Simulation summary

V_O with 2 added F near the a-La2O3/a-HfO2 interface, d_int = 0.5 Å (in a-HfO2, from interface #1) by HISS (remark: one site in one model; includes a wider rearrangement of the stack; involves a charge at which the stack's own anions bond to each other; its depth differs with its charge; the same calculation in HSE06 missed its lab check) -> Fermi level above the amorphous La2O3 VBM at which charge states +3 and +2 have equal formation energy 1.48 eV, Fermi level above the amorphous La2O3 VBM at which charge states +2 and 0 have equal formation energy 1.71 eV
bare α-Al2O3(0001), Si atom (bonded to 2 F, and to O of the surface) of intact adsorbed SiF2, coverage 0.73 per nm² by r2SCAN on r2SCAN+rVV10 geometries (remark: partly dissociated, with a bond stretched by over 18%; at best metastable, as a reacted form is lower) -> initial-state Bader charge of Si (no core hole) 1.72 e, Bader charge of Si with the core hole (hole charge included) 2.03 e, adsorbate's uptake of Bader electrons in response to core ionisation (overstates the charge transfer) 0.44
AlCl3 adsorbed on Al-terminated γ-TiAl(110) precovered with 3.7 CH3CH(CH3)O per nm², 1.37 nm² cell by r2SCAN+rVV10//rev-vdW-DF2 (remark: the same calculation in rev-vdW-DF2 missed its lab check on clean surfaces; the layer rearranges into a higher form than its reference, and a lower one may exist; an adsorbed state may be short-lived; the search may have missed a lower arrangement of the layer; the slab's lower magnetic state isn't used) -> adsorption energy, with more negative values meaning stronger binding -1.89 eV, adsorption energy relative to that on the clean surface (positive = destabilized) 0.23 eV
Y in place of Hf at the 180° domain wall on (010) in polar orthorhombic (Pca21) HfO2, with the tetragonal pattern reversed and the polar layers in register, which is locally Pbca, at -2% biaxial strain across the polar axis, charge -1, defect at (0, 0, 0) of the non-polar parent's cell, one defect per 52 Å² of wall, wall moving with oxygen crossing the cation plane by r2SCAN on r2SCAN+rVV10 geometries (remark: not checked against measurements) -> ΔE‡ for motion of the undefected domain wall, same area of wall 0.758 eV